Calculated properties

α-cristobalite SiO2(101) with 4.9 single silanols per nm², band of the rock of CH3 bonded to Si (mixed with the antisymmetric Si-C stretch of CH3 bonded to Si; the 3rd highest in wavenumber of 3 such; 2 modes per cell) at the reacting site before the step O-SiMe3* + AlMe2(OiPr) → O-AlMe(OiPr)* + SiMe4 (earlier: SiMe3(NMe2) binds at O-H and loses NMe2 as HNMe2), 1.6 nm² cell by r²SCAN+rVV10 (remark: such values missed their lab check in r2SCAN+rVV10) -> harmonic wavenumber of the band's lowest mode 665 cm-1, harmonic wavenumber of the band's highest mode 694 cm-1